* clean Cu(111) versus hydroxylated monoclinic ZrO2(-111) with bridging OH at 4.5 per nm², initial uptake of HfCl4 after the inhibitor bis(dimethylamino)dimethylsilane (100 Pa; a full layer wherever it stays), precursor at 10 Pa: transition-state theory on rev-vdW-DF2//r2SCAN+rVV10 (no better than guessing on published processes) (remark: this method missed its lab check on sticking probabilities; first steps on ideal surfaces, not a film's selectivity; the limits are for a further step that takes 1 s or no time; this approach missed its lab check on selectivity; uptake on ZrO2 is rough) lower limit of log10 of the uptake rate on Cu(111) over that on ZrO2 (150 °C) 26.5, upper limit of log10 of the uptake rate on Cu(111) over that on ZrO2 (150 °C) 35.3